First-principles data

GaN, W_i defect, charge +1, spin 1/2, about Cs symmetry, nucleus: Ga with 4 N at 1.93 to 1.95 Å, 4.96 Å from the atom with the most spin, mean of 2 alike by DD-PBE0 on HSE06 geometries (remark: the isotropic part lacks core polarization) → isotropic ⁶⁹Ga hyperfine coupling a 9.31 MHz, axial ⁶⁹Ga hyperfine coupling b (A∥ = a + 2b) 0.80 MHz